Relaxed structures from a DFT study of the reaction O-H* + Ti(NMe2)4 → O-Ti(NMe2)3* + HNMe2 (first ligand exchange) on Si(100)-(2×1), with one OH and one H on each dimer, and every OH on the same side of the row

They can include metastable forms, forms that only their symmetry keeps from distorting, and reference structures, such as a clean host or a free molecule. Many lattices were held, and may come from another functional. Learned potentials proposed many of the starting structures, and made any amorphous part.

A slab (8 C, 48 H, 4 N, 4 O, 56 Si and 1 Ti atoms), relaxed in r2SCAN+rVV10 with the first 32 atoms held:
121
Lattice="10.8715 0 0 0 10.8715 0 0 0 30" pbc="T T F"
H 0.806 0.806 6.006
H 6.239 0.804 6
H 1.912 1.912 6.006
H 7.35 1.914 6
H 3.524 3.524 6.006
H 8.957 3.522 6
H 4.63 4.63 6.006
H 10.068 4.632 6
H 0.804 6.239 6
H 6.242 6.242 6.006
H 7.348 7.348 6.006
H 1.914 7.35 6
H 3.522 8.957 6
H 8.959 8.959 6.006
H 4.632 10.068 6
H 10.066 10.066 6.006
Si 0 0 6.928
Si 5.436 0 6.928
Si 2.718 2.718 6.928
Si 8.154 2.718 6.928
Si 0 5.436 6.928
Si 5.436 5.436 6.928
Si 2.718 8.154 6.928
Si 8.154 8.154 6.928
Si 4.077 1.359 8.287
Si 9.513 1.359 8.287
Si 1.359 4.077 8.287
Si 6.795 4.077 8.287
Si 4.077 6.795 8.287
Si 9.513 6.795 8.287
Si 1.359 9.513 8.287
Si 6.795 9.513 8.287
Si 8.131 0.025 9.641
Si 5.461 2.702 9.643
Si 10.845 2.741 9.642
Si 8.17 5.413 9.645
Si 2.697 5.458 9.641
Si 0.026 8.133 9.641
Si 5.415 8.174 9.643
Si 2.738 10.848 9.643
Si 1.352 1.357 10.918
Si 4.086 4.089 10.922
Si 6.789 6.791 10.929
Si 9.515 9.516 10.913
Si 6.801 1.367 11.077
Si 9.503 4.07 11.079
Si 1.361 6.793 11.074
Si 4.08 9.51 11.076
Si 2.736 2.706 12.216
Si 8.174 8.14 12.225
Si 10.867 10.869 12.245
Si 5.434 5.441 12.27
Si 8.154 2.715 12.499
Si 10.87 5.426 12.461
Si 2.728 8.142 12.473
Si 5.451 10.87 12.461
Si 4.02 1.421 13.705
Si 1.441 3.999 13.682
Si 9.45 6.849 13.719
Si 6.889 9.441 13.69
Si 1.291 9.563 13.702
Si 9.575 1.273 13.758
Si 6.719 4.143 13.755
Si 4.14 6.733 13.767
Si 2.231 0.476 14.896
Si 0.542 2.196 14.9
Si 4.894 3.226 14.935
Si 7.635 5.966 14.933
Si 10.384 8.638 14.922
Si 3.188 4.937 14.963
Si 5.943 7.695 14.95
Si 8.66 10.33 14.976
H 2.6 0.105 16.292
H 5.197 2.849 16.348
H 7.994 5.644 16.347
H 10.757 8.261 16.32
O 0.183 2.681 16.462
H 8.723 3.186 16.517
O 2.757 5.39 16.492
O 5.551 8.192 16.487
O 8.163 10.613 16.524
H 7.261 2.227 16.792
H 6.139 8.873 16.836
H 0.753 3.407 16.904
H 2.146 4.82 17.002
H 8.619 0.453 17.057
H 10.021 5.004 17.246
C 8.078 2.766 17.291
H 0.412 6.167 17.664
H 7.615 3.6 17.847
C 10.729 5.29 18.03
N 8.827 1.869 18.163
H 0.981 9.682 18.185
N 0.769 4.183 18.336
H 2.911 0.244 18.366
Ti 10.685 2.336 18.647
H 7.137 0.716 18.691
H 2.7 1.962 18.702
H 10.27 10.264 18.727
N 0.931 0.826 18.79
H 10.154 5.615 18.911
C 0.474 10.332 18.913
C 2.358 0.962 18.987
H 2.309 5.444 19.072
C 7.934 1.302 19.171
C 1.689 4.595 19.393
H 2.362 3.779 19.668
H 8.484 0.644 19.847
H 7.45 2.085 19.773
H 0.678 9.927 19.918
H 2.647 0.785 20.036
H 8.925 4.057 20.043
H 1.148 4.899 20.301
N 10.386 2.616 20.522
C 9.461 3.658 20.912
H 0.81 1.208 21.367
H 9.968 4.502 21.408
H 8.706 3.278 21.618
C 0.145 2.017 21.671
H 0.735 2.752 22.245
H 10.267 1.602 22.366

A slab (8 C, 48 H, 4 N, 4 O, 56 Si and 1 Ti atoms), relaxed in r2SCAN+rVV10 with the first 32 atoms held:
121
Lattice="10.8715 0 0 0 10.8715 0 0 0 30" pbc="T T F"
H 0.806 0.806 6.006
H 6.239 0.804 6
H 1.912 1.912 6.006
H 7.35 1.914 6
H 3.524 3.524 6.006
H 8.957 3.522 6
H 4.63 4.63 6.006
H 10.068 4.632 6
H 0.804 6.239 6
H 6.242 6.242 6.006
H 7.348 7.348 6.006
H 1.914 7.35 6
H 3.522 8.957 6
H 8.959 8.959 6.006
H 4.632 10.068 6
H 10.066 10.066 6.006
Si 0 0 6.928
Si 5.436 0 6.928
Si 2.718 2.718 6.928
Si 8.154 2.718 6.928
Si 0 5.436 6.928
Si 5.436 5.436 6.928
Si 2.718 8.154 6.928
Si 8.154 8.154 6.928
Si 4.077 1.359 8.287
Si 9.513 1.359 8.287
Si 1.359 4.077 8.287
Si 6.795 4.077 8.287
Si 4.077 6.795 8.287
Si 9.513 6.795 8.287
Si 1.359 9.513 8.287
Si 6.795 9.513 8.287
Si 8.131 0.025 9.643
Si 5.459 2.695 9.645
Si 10.847 2.74 9.643
Si 8.181 5.409 9.642
Si 2.697 5.456 9.64
Si 0.019 8.134 9.643
Si 5.417 8.175 9.639
Si 2.736 10.857 9.644
Si 1.351 1.365 10.928
Si 4.073 4.073 10.921
Si 6.803 6.794 10.913
Si 9.512 9.52 10.922
Si 6.803 1.365 11.082
Si 9.509 4.066 11.084
Si 1.355 6.789 11.07
Si 4.085 9.521 11.066
Si 2.714 2.719 12.249
Si 5.459 5.418 12.225
Si 8.162 8.15 12.235
Si 10.868 0.001 12.251
Si 2.723 8.156 12.442
Si 5.449 0.001 12.471
Si 8.168 2.701 12.503
Si 0.006 5.418 12.472
Si 4.007 1.42 13.714
Si 6.73 4.138 13.741
Si 4.153 6.728 13.668
Si 9.454 6.853 13.707
Si 6.881 9.448 13.722
Si 1.306 9.572 13.701
Si 9.596 1.274 13.774
Si 1.41 3.988 13.75
Si 2.226 0.481 14.922
Si 4.896 3.234 14.916
Si 3.218 4.96 14.897
Si 7.64 5.968 14.913
Si 5.917 7.657 14.907
Si 10.4 8.632 14.91
Si 0.514 2.198 15.036
Si 8.68 10.321 14.982
H 8.749 3.132 16.228
H 2.643 0.061 16.292
H 5.166 2.898 16.346
H 7.994 5.67 16.333
H 10.777 8.257 16.309
H 7.308 2.106 16.402
O 2.839 5.434 16.468
O 5.375 8.002 16.455
O 8.227 10.564 16.549
O 0.158 2.599 16.555
H 3.411 6.14 16.795
C 8.027 2.738 16.945
H 8.626 0.461 17.044
H 10.338 5.072 17.009
H 5.939 8.605 16.952
H 7.454 3.582 17.361
H 1.513 4.155 17.637
H 0.549 6.288 17.713
C 10.84 5.385 17.927
N 8.698 1.981 17.991
H 2.616 0.117 18.418
Ti 10.577 2.358 18.441
N 0.845 4.296 18.396
H 6.985 0.859 18.492
H 2.451 1.863 18.587
H 0.604 9.576 18.57
H 10.095 5.613 18.691
N 0.664 0.788 18.854
C 2.096 0.903 18.985
C 7.717 1.528 18.97
H 9.941 10.318 19.049
C 0.151 10.358 19.199
H 7.154 2.369 19.4
H 2.225 5.582 19.368
C 1.601 4.705 19.586
H 8.644 4.179 19.704
H 8.204 0.989 19.784
H 2.241 3.887 19.92
H 2.422 0.829 20.036
N 10.128 2.813 20.302
H 0.366 10.104 20.251
H 0.907 4.949 20.39
C 9.168 3.847 20.607
H 9.632 4.737 21.074
H 0.59 1.536 21.294
H 8.404 3.491 21.319
C 10.743 2.328 21.513
H 0.401 3.127 22.065
H 9.989 1.922 22.21

A slab (8 C, 48 H, 4 N, 4 O, 56 Si and 1 Ti atoms), relaxed in r2SCAN+rVV10 with the first 32 atoms held:
121
Lattice="10.8715 0 0 0 10.8715 0 0 0 30" pbc="T T F"
H 0.806 0.806 6.005
H 6.239 0.804 6
H 1.912 1.912 6.005
H 7.35 1.914 6
H 3.524 3.524 6.005
H 8.957 3.522 6
H 4.63 4.63 6.005
H 10.068 4.632 6
H 0.804 6.239 6
H 6.242 6.242 6.005
H 7.348 7.348 6.005
H 1.914 7.35 6
H 3.522 8.957 6
H 8.959 8.959 6.005
H 4.632 10.068 6
H 10.066 10.066 6.005
Si 0 0 6.928
Si 5.436 0 6.928
Si 2.718 2.718 6.928
Si 8.154 2.718 6.928
Si 0 5.436 6.928
Si 5.436 5.436 6.928
Si 2.718 8.154 6.928
Si 8.154 8.154 6.928
Si 4.077 1.359 8.287
Si 9.513 1.359 8.287
Si 1.359 4.077 8.287
Si 6.795 4.077 8.287
Si 4.077 6.795 8.287
Si 9.513 6.795 8.287
Si 1.359 9.513 8.287
Si 6.795 9.513 8.287
Si 8.133 0.024 9.643
Si 5.463 2.696 9.642
Si 10.846 2.738 9.642
Si 8.175 5.409 9.642
Si 2.696 5.458 9.64
Si 0.02 8.136 9.642
Si 5.414 8.175 9.64
Si 2.736 10.851 9.643
Si 1.347 1.354 10.924
Si 4.081 4.079 10.915
Si 6.794 6.791 10.916
Si 9.513 9.519 10.924
Si 6.804 1.364 11.083
Si 9.504 4.063 11.081
Si 1.357 6.795 11.071
Si 4.081 9.517 11.071
Si 2.729 2.707 12.22
Si 5.447 5.424 12.242
Si 8.163 8.142 12.227
Si 10.866 10.87 12.264
Si 8.162 2.705 12.508
Si 10.868 5.425 12.458
Si 2.722 8.155 12.46
Si 5.45 10.87 12.467
Si 4.014 1.423 13.707
Si 1.43 3.998 13.69
Si 6.723 4.14 13.748
Si 4.147 6.73 13.705
Si 9.445 6.848 13.707
Si 6.886 9.443 13.706
Si 1.297 9.565 13.721
Si 9.577 1.268 13.788
Si 2.236 0.485 14.921
Si 0.541 2.205 14.936
Si 4.893 3.233 14.925
Si 3.198 4.946 14.912
Si 7.637 5.961 14.926
Si 5.928 7.671 14.923
Si 10.386 8.618 14.922
Si 8.662 10.312 15.005
H 2.633 0.125 16.313
H 5.17 2.883 16.349
H 7.99 5.644 16.341
H 10.759 8.195 16.306
O 0.15 2.693 16.493
H 8.746 3.134 16.486
O 2.686 5.336 16.453
O 5.425 8.079 16.46
O 8.17 10.557 16.547
H 7.246 2.2 16.594
H 0.743 3.343 16.934
H 3.232 5.978 16.92
H 5.998 8.708 16.916
H 8.543 0.456 17.105
C 8.02 2.713 17.183
H 9.843 4.827 17.421
H 7.52 3.544 17.708
H 0.408 5.824 17.674
H 1.092 9.772 17.735
N 8.657 1.78 18.107
C 10.567 5.149 18.173
H 10.291 10.18 18.164
H 2.911 0.366 18.477
H 6.822 0.806 18.5
C 0.457 10.24 18.504
N 0.851 0.738 18.743
Ti 10.502 2.194 18.779
N 0.374 4.013 18.775
H 10.024 5.745 18.928
C 7.651 1.28 19.045
C 2.222 0.846 19.188
H 2.522 1.893 19.28
H 2.12 5.042 19.364
H 0.553 9.624 19.416
H 8.087 0.539 19.718
H 7.223 2.09 19.654
C 1.295 4.457 19.8
H 2.37 0.358 20.167
H 1.728 3.609 20.335
H 9.113 3.947 20.518
H 0.794 5.098 20.543
N 10.132 2.11 20.66
H 0.144 0.282 21.166
C 9.361 3.179 21.259
C 10.417 1.073 21.619
H 8.416 2.807 21.687
H 9.491 0.619 22.013
H 9.915 3.668 22.077
H 0.096 1.468 22.49

A slab (8 C, 48 H, 4 N, 4 O, 56 Si and 1 Ti atoms), relaxed in r2SCAN+rVV10 with the first 32 atoms held:
121
Lattice="10.8715 0 0 0 10.8715 0 0 0 30" pbc="T T F"
H 0.806 0.806 6.005
H 6.239 0.804 6
H 1.912 1.912 6.005
H 7.35 1.914 6
H 3.524 3.524 6.005
H 8.957 3.522 6
H 4.63 4.63 6.005
H 10.068 4.632 6
H 0.804 6.239 6
H 6.242 6.242 6.005
H 7.348 7.348 6.005
H 1.914 7.35 6
H 3.522 8.957 6
H 8.959 8.959 6.005
H 4.632 10.068 6
H 10.066 10.066 6.005
Si 0 0 6.928
Si 5.436 0 6.928
Si 2.718 2.718 6.928
Si 8.154 2.718 6.928
Si 0 5.436 6.928
Si 5.436 5.436 6.928
Si 2.718 8.154 6.928
Si 8.154 8.154 6.928
Si 4.077 1.359 8.287
Si 9.513 1.359 8.287
Si 1.359 4.077 8.287
Si 6.795 4.077 8.287
Si 4.077 6.795 8.287
Si 9.513 6.795 8.287
Si 1.359 9.513 8.287
Si 6.795 9.513 8.287
Si 8.129 0.022 9.641
Si 5.45 2.694 9.643
Si 10.85 2.742 9.643
Si 8.182 5.417 9.641
Si 2.696 5.456 9.644
Si 0.02 8.123 9.639
Si 5.414 8.177 9.642
Si 2.743 10.857 9.642
Si 1.366 1.369 10.922
Si 4.065 4.067 10.927
Si 6.802 6.799 10.917
Si 9.505 9.499 10.909
Si 6.789 1.359 11.076
Si 9.518 4.083 11.08
Si 1.355 6.788 11.079
Si 4.082 9.521 11.075
Si 5.465 5.407 12.215
Si 0.022 10.839 12.2
Si 2.704 2.727 12.277
Si 8.151 8.155 12.255
Si 5.439 0.001 12.488
Si 8.157 2.715 12.46
Si 0.009 5.427 12.496
Si 2.722 8.154 12.456
Si 9.601 1.266 13.641
Si 4.006 1.428 13.738
Si 6.737 4.134 13.732
Si 4.162 6.71 13.653
Si 9.447 6.865 13.728
Si 1.299 9.574 13.714
Si 1.415 4.008 13.8
Si 6.867 9.452 13.759
Si 2.209 0.496 14.936
Si 4.93 3.228 14.942
Si 3.246 4.971 14.944
Si 7.65 5.94 14.934
Si 5.913 7.626 14.92
Si 10.374 8.663 14.929
Si 8.683 10.4 14.939
Si 0.449 2.168 14.958
H 2.578 0.094 16.329
H 5.289 2.867 16.348
H 8 5.593 16.347
H 10.751 8.291 16.328
O 10.612 2.387 16.423
O 5.298 7.928 16.45
O 8.252 0.002 16.474
O 2.881 5.508 16.481
H 3.442 6.235 16.78
H 8.802 0.696 16.87
H 5.819 8.514 17.009
H 0.218 2.625 17.286
H 7.616 2.673 17.28
H 2.604 3.006 17.579
H 0.032 0.1 17.889
H 8.855 3.764 17.897
H 0.898 4.904 17.929
C 8.072 3.067 18.203
H 2.321 1.485 18.459
C 2.237 2.572 18.523
H 7.092 0.598 18.581
H 1.204 9.867 18.613
H 7.29 3.631 18.737
H 10.338 9.488 18.674
C 0.202 10.304 18.745
N 0.859 2.958 18.782
C 0.708 4.407 18.889
N 8.612 2.004 19.028
H 10.564 4.666 19.212
H 2.913 2.927 19.317
C 7.591 1.059 19.445
H 1.41 4.828 19.625
Ti 10.374 1.946 19.775
N 0.096 0.158 19.997
H 8.032 0.261 20.051
H 6.816 1.557 20.051
H 1.346 9.766 21.132
H 10.492 9.37 21.214
C 0.336 10.206 21.155
N 10.225 2.669 21.524
H 1.455 2.599 21.599
H 8.155 2.86 21.735
H 0.24 10.8 22.067
C 0.604 2.934 22.204
C 9.072 3.072 22.289
H 0.739 4.008 22.408
H 9.093 4.151 22.518
H 0.657 2.406 23.17
H 9.024 2.539 23.253

A slab (8 C, 48 H, 4 N, 4 O, 56 Si and 1 Ti atoms), relaxed in r2SCAN+rVV10 with the first 32 atoms held:
121
Lattice="10.8715 0 0 0 10.8715 0 0 0 30" pbc="T T F"
H 0.806 0.806 6.005
H 6.239 0.804 6
H 1.912 1.912 6.005
H 7.35 1.914 6
H 3.524 3.524 6.005
H 8.957 3.522 6
H 4.63 4.63 6.005
H 10.068 4.632 6
H 0.804 6.239 6
H 6.242 6.242 6.005
H 7.348 7.348 6.005
H 1.914 7.35 6
H 3.522 8.957 6
H 8.959 8.959 6.005
H 4.632 10.068 6
H 10.066 10.066 6.005
Si 0 0 6.928
Si 5.436 0 6.928
Si 2.718 2.718 6.928
Si 8.154 2.718 6.928
Si 0 5.436 6.928
Si 5.436 5.436 6.928
Si 2.718 8.154 6.928
Si 8.154 8.154 6.928
Si 4.077 1.359 8.287
Si 9.513 1.359 8.287
Si 1.359 4.077 8.287
Si 6.795 4.077 8.287
Si 4.077 6.795 8.287
Si 9.513 6.795 8.287
Si 1.359 9.513 8.287
Si 6.795 9.513 8.287
Si 8.133 0.024 9.643
Si 5.462 2.697 9.642
Si 10.846 2.738 9.643
Si 8.175 5.409 9.642
Si 2.696 5.459 9.64
Si 0.021 8.136 9.642
Si 5.413 8.175 9.641
Si 2.735 10.852 9.643
Si 1.347 1.354 10.926
Si 4.08 4.08 10.915
Si 6.794 6.791 10.916
Si 9.514 9.519 10.923
Si 6.803 1.364 11.081
Si 9.505 4.065 11.08
Si 1.358 6.796 11.072
Si 4.08 9.516 11.072
Si 2.728 2.709 12.221
Si 5.447 5.425 12.242
Si 8.163 8.142 12.225
Si 10.867 10.867 12.266
Si 8.162 2.706 12.505
Si 10.869 5.426 12.458
Si 2.722 8.155 12.463
Si 5.45 10.87 12.465
Si 4.014 1.423 13.704
Si 1.43 4 13.694
Si 6.724 4.139 13.746
Si 4.149 6.732 13.707
Si 9.446 6.849 13.706
Si 6.886 9.443 13.703
Si 1.296 9.564 13.727
Si 9.578 1.269 13.783
Si 2.237 0.488 14.92
Si 0.539 2.206 14.935
Si 4.894 3.232 14.922
Si 3.201 4.946 14.913
Si 7.638 5.96 14.923
Si 5.932 7.671 14.924
Si 10.38 8.62 14.926
Si 8.657 10.318 15.002
H 2.637 0.133 16.312
H 5.168 2.88 16.346
H 7.986 5.643 16.341
H 10.742 8.195 16.312
O 0.144 2.689 16.491
H 8.712 3.122 16.497
O 2.695 5.337 16.455
O 5.449 8.085 16.465
O 8.156 10.569 16.542
H 7.208 2.205 16.672
H 0.733 3.34 16.943
H 3.271 5.943 16.934
H 6.017 8.734 16.899
H 8.541 0.459 17.103
C 8.01 2.712 17.226
H 9.837 4.824 17.406
H 0.398 5.836 17.628
H 1.071 9.795 17.719
H 7.543 3.55 17.768
N 8.676 1.772 18.122
C 10.573 5.156 18.142
H 10.279 10.209 18.17
H 2.91 0.358 18.486
C 0.449 10.256 18.502
H 6.86 0.784 18.56
N 0.403 4.028 18.734
N 0.856 0.748 18.754
Ti 10.52 2.212 18.777
H 10.039 5.748 18.906
C 7.703 1.257 19.086
C 2.226 0.845 19.198
H 2.536 1.89 19.287
H 2.138 5.093 19.292
H 0.549 9.629 19.404
H 8.162 0.506 19.734
H 7.292 2.055 19.721
C 1.339 4.483 19.741
H 2.371 0.359 20.177
H 1.803 3.64 20.257
H 9.232 4.061 20.518
H 0.839 5.103 20.503
N 10.167 2.18 20.664
H 0.103 0.319 21.178
C 9.441 3.282 21.259
C 10.407 1.135 21.627
H 8.479 2.953 21.683
H 9.462 0.72 22.02
H 10.011 3.745 22.081
H 0.099 1.511 22.498

A slab (8 C, 48 H, 4 N, 4 O, 56 Si and 1 Ti atoms), relaxed in r2SCAN+rVV10 with the first 32 atoms held:
121
Lattice="10.8715 0 0 0 10.8715 0 0 0 30" pbc="T T F"
H 0.806 0.806 6.006
H 6.239 0.804 6
H 1.912 1.912 6.006
H 7.35 1.914 6
H 3.524 3.524 6.006
H 8.957 3.522 6
H 4.63 4.63 6.006
H 10.068 4.632 6
H 0.804 6.239 6
H 6.242 6.242 6.006
H 7.348 7.348 6.006
H 1.914 7.35 6
H 3.522 8.957 6
H 8.959 8.959 6.006
H 4.632 10.068 6
H 10.066 10.066 6.006
Si 0 0 6.928
Si 5.436 0 6.928
Si 2.718 2.718 6.928
Si 8.154 2.718 6.928
Si 0 5.436 6.928
Si 5.436 5.436 6.928
Si 2.718 8.154 6.928
Si 8.154 8.154 6.928
Si 4.077 1.359 8.287
Si 9.513 1.359 8.287
Si 1.359 4.077 8.287
Si 6.795 4.077 8.287
Si 4.077 6.795 8.287
Si 9.513 6.795 8.287
Si 1.359 9.513 8.287
Si 6.795 9.513 8.287
Si 8.129 0.021 9.64
Si 5.446 2.693 9.644
Si 10.851 2.744 9.644
Si 8.184 5.422 9.644
Si 2.693 5.455 9.642
Si 0.018 8.119 9.64
Si 5.417 8.178 9.643
Si 2.746 10.86 9.643
Si 1.374 1.378 10.922
Si 4.055 4.064 10.928
Si 6.808 6.807 10.924
Si 9.501 9.497 10.909
Si 6.788 1.357 11.072
Si 9.523 4.088 11.082
Si 1.348 6.778 11.08
Si 4.085 9.521 11.075
Si 5.464 5.404 12.2
Si 0.03 10.837 12.18
Si 2.692 2.739 12.299
Si 8.149 8.168 12.277
Si 8.159 2.716 12.445
Si 2.718 8.148 12.44
Si 5.441 0.003 12.491
Si 0.011 5.422 12.519
Si 9.609 1.263 13.609
Si 4.156 6.702 13.63
Si 4.008 1.432 13.736
Si 6.732 4.129 13.713
Si 9.449 6.869 13.745
Si 1.296 9.565 13.696
Si 6.861 9.468 13.792
Si 1.403 4.001 13.857
Si 2.216 0.477 14.916
Si 4.939 3.226 14.943
Si 7.631 5.941 14.913
Si 5.894 7.619 14.907
Si 10.376 8.675 14.935
Si 8.701 10.425 14.941
Si 0.435 2.122 14.986
Si 3.264 4.977 14.958
H 2.6 0.051 16.297
H 5.321 2.872 16.345
H 7.936 5.585 16.329
H 10.769 8.34 16.338
O 5.252 7.867 16.44
O 8.405 0.14 16.472
O 10.605 2.231 16.47
O 2.978 5.563 16.495
H 9.022 0.866 16.685
H 3.563 6.297 16.733
H 0.634 5.684 17.105
H 5.789 8.379 17.052
H 10.198 4.493 17.245
H 0.282 2.298 17.367
H 2.784 2.196 17.587
H 9.865 6.206 17.563
H 7.583 2.834 17.71
C 10.612 5.409 17.686
H 2.349 3.818 18.163
H 1.49 0.281 18.275
H 8.036 4.454 18.278
C 2.356 2.759 18.432
C 7.77 3.447 18.606
N 1.006 2.292 18.734
C 1.012 0.871 19.071
N 0.07 5.212 19.088
H 10.863 0.495 19.181
H 8.268 0.853 19.156
H 6.822 3.512 19.163
H 1.598 6.66 19.17
H 3.042 2.617 19.282
N 8.819 2.885 19.428
H 10.863 7.244 19.64
Ti 10.598 3.476 19.729
C 0.669 6.377 19.691
H 1.559 0.671 20.005
C 8.464 1.582 19.957
H 9.266 1.183 20.59
H 7.559 1.643 20.582
H 0.901 6.189 20.742
H 2.123 3.854 21.079
N 0.133 3.394 21.585
C 1.517 3.596 21.956
H 1.957 2.695 22.411
H 9.128 2.945 22.397
C 10.165 3.074 22.715
H 1.623 4.418 22.681
H 10.493 2.15 23.219
H 10.19 3.879 23.466

A slab (6 C, 41 H, 3 N, 4 O, 56 Si and 1 Ti atoms), relaxed in r2SCAN+rVV10 with the first 32 atoms held:
111
Lattice="10.8715 0 0 0 10.8715 0 0 0 30" pbc="T T F"
H 0.806 0.806 6.005
H 6.239 0.804 6
H 1.912 1.912 6.005
H 7.35 1.914 6
H 3.524 3.524 6.005
H 8.957 3.522 6
H 4.63 4.63 6.005
H 10.068 4.632 6
H 0.804 6.239 6
H 6.242 6.242 6.005
H 7.348 7.348 6.005
H 1.914 7.35 6
H 3.522 8.957 6
H 8.959 8.959 6.005
H 4.632 10.068 6
H 10.066 10.066 6.005
Si 0 0 6.928
Si 5.436 0 6.928
Si 2.718 2.718 6.928
Si 8.154 2.718 6.928
Si 0 5.436 6.928
Si 5.436 5.436 6.928
Si 2.718 8.154 6.928
Si 8.154 8.154 6.928
Si 4.077 1.359 8.287
Si 9.513 1.359 8.287
Si 1.359 4.077 8.287
Si 6.795 4.077 8.287
Si 4.077 6.795 8.287
Si 9.513 6.795 8.287
Si 1.359 9.513 8.287
Si 6.795 9.513 8.287
Si 8.131 0.022 9.642
Si 5.457 2.696 9.642
Si 10.847 2.741 9.643
Si 8.179 5.41 9.64
Si 2.695 5.458 9.641
Si 0.022 8.131 9.64
Si 5.414 8.177 9.641
Si 2.735 10.856 9.644
Si 1.35 1.362 10.929
Si 4.073 4.076 10.92
Si 6.8 6.793 10.913
Si 9.513 9.51 10.917
Si 6.797 1.362 11.077
Si 9.51 4.072 11.082
Si 1.358 6.794 11.076
Si 4.079 9.52 11.071
Si 2.717 2.718 12.245
Si 5.453 5.425 12.228
Si 8.167 8.139 12.233
Si 10.867 10.861 12.246
Si 5.443 0 12.471
Si 8.158 2.706 12.486
Si 0.003 5.429 12.475
Si 2.723 8.158 12.461
Si 9.573 1.267 13.743
Si 4.011 1.427 13.719
Si 1.424 4.007 13.736
Si 6.728 4.14 13.729
Si 4.157 6.728 13.688
Si 9.453 6.855 13.726
Si 6.881 9.438 13.705
Si 1.298 9.576 13.72
Si 2.222 0.499 14.927
Si 4.906 3.242 14.919
Si 3.216 4.964 14.926
Si 7.647 5.943 14.93
Si 5.934 7.656 14.921
Si 10.383 8.648 14.932
Si 0.499 2.204 14.952
Si 8.649 10.336 14.982
H 2.602 0.127 16.324
H 5.212 2.904 16.338
H 7.999 5.582 16.34
H 10.761 8.28 16.333
O 0.049 2.603 16.474
O 2.783 5.429 16.466
O 5.425 8.061 16.459
O 8.117 10.592 16.521
H 3.335 6.121 16.847
H 7.853 3.041 16.914
H 5.973 8.724 16.896
H 8.516 0.425 17.105
H 0.427 5.335 17.349
H 6.733 1.771 17.414
C 7.513 2.453 17.776
H 9.867 6.248 17.886
H 0.399 0.086 18.017
Ti 10.341 2.622 18.209
C 10.682 5.585 18.214
N 8.621 1.706 18.362
H 7.049 3.144 18.496
H 1.978 0.185 18.81
N 10.161 4.388 18.842
H 0.439 6.155 18.917
C 0.898 0.321 18.966
H 7.403 0.191 19.188
N 0.58 1.667 19.399
C 8.182 0.906 19.493
H 8.461 5.288 19.723
H 0.566 10.446 19.704
H 9.02 0.345 19.91
C 9.324 4.66 19.99
H 7.753 1.531 20.294
H 8.943 3.729 20.424
C 1.207 2.03 20.646
H 2.304 1.97 20.575
H 9.888 5.188 20.775
H 0.939 3.052 20.921
H 0.897 1.356 21.46

A slab (6 C, 41 H, 3 N, 4 O, 56 Si and 1 Ti atoms), relaxed in r2SCAN+rVV10 with the first 32 atoms held:
111
Lattice="10.8715 0 0 0 10.8715 0 0 0 30" pbc="T T F"
H 0.806 0.806 6.005
H 6.239 0.804 6
H 1.912 1.912 6.005
H 7.35 1.914 6
H 3.524 3.524 6.005
H 8.957 3.522 6
H 4.63 4.63 6.005
H 10.068 4.632 6
H 0.804 6.239 6
H 6.242 6.242 6.005
H 7.348 7.348 6.005
H 1.914 7.35 6
H 3.522 8.957 6
H 8.959 8.959 6.005
H 4.632 10.068 6
H 10.066 10.066 6.005
Si 0 0 6.928
Si 5.436 0 6.928
Si 2.718 2.718 6.928
Si 8.154 2.718 6.928
Si 0 5.436 6.928
Si 5.436 5.436 6.928
Si 2.718 8.154 6.928
Si 8.154 8.154 6.928
Si 4.077 1.359 8.287
Si 9.513 1.359 8.287
Si 1.359 4.077 8.287
Si 6.795 4.077 8.287
Si 4.077 6.795 8.287
Si 9.513 6.795 8.287
Si 1.359 9.513 8.287
Si 6.795 9.513 8.287
Si 8.13 0.026 9.64
Si 5.454 2.697 9.644
Si 10.848 2.739 9.643
Si 8.181 5.409 9.641
Si 2.698 5.458 9.642
Si 0.022 8.13 9.64
Si 5.413 8.176 9.64
Si 2.736 10.856 9.645
Si 1.352 1.364 10.93
Si 4.072 4.075 10.927
Si 6.797 6.791 10.909
Si 9.514 9.516 10.911
Si 6.797 1.365 11.077
Si 9.513 4.07 11.082
Si 1.36 6.791 11.075
Si 4.079 9.517 11.072
Si 5.461 5.418 12.233
Si 8.159 8.149 12.218
Si 0.001 10.86 12.243
Si 2.708 2.723 12.256
Si 5.441 0.002 12.469
Si 8.161 2.706 12.488
Si 0.009 5.423 12.474
Si 2.724 8.153 12.463
Si 9.577 1.262 13.737
Si 4.01 1.429 13.717
Si 6.737 4.138 13.744
Si 4.161 6.72 13.687
Si 9.449 6.862 13.69
Si 6.875 9.44 13.704
Si 1.3 9.573 13.721
Si 1.418 4.005 13.766
Si 2.223 0.5 14.927
Si 4.918 3.226 14.933
Si 3.228 4.959 14.939
Si 7.664 5.959 14.918
Si 5.936 7.653 14.917
Si 10.377 8.636 14.914
Si 0.485 2.19 14.974
Si 8.648 10.333 14.975
H 2.61 0.133 16.326
H 5.242 2.841 16.34
H 8.066 5.651 16.324
H 10.753 8.212 16.296
O 0.037 2.519 16.517
O 2.813 5.449 16.478
O 5.423 8.045 16.459
O 8.11 10.638 16.506
H 3.346 6.176 16.822
H 5.953 8.721 16.896
H 7.867 2.482 16.969
H 8.763 0.112 17.184
H 7.171 4.031 17.472
C 7.596 3.089 17.843
H 0.721 10.748 17.803
H 2.029 3.843 18.124
Ti 10.301 2.36 18.243
H 10.473 9.441 18.205
H 6.797 2.548 18.374
C 10.838 10.426 18.529
N 9.747 0.52 18.606
N 8.742 3.319 18.7
C 2.019 3.506 19.161
H 2.89 2.853 19.324
H 8.313 10.002 19.296
N 0.784 2.818 19.473
H 8.081 5.163 19.477
H 0.464 10.295 19.502
C 8.744 0.105 19.572
H 7.933 0.836 19.616
C 8.445 4.182 19.818
H 2.147 4.393 19.801
H 9.338 4.34 20.425
H 7.659 3.75 20.46
H 9.17 10.869 20.583
C 0.706 2.376 20.849
H 10.63 1.861 21.041
H 1.526 1.686 21.1
H 0.77 3.229 21.542
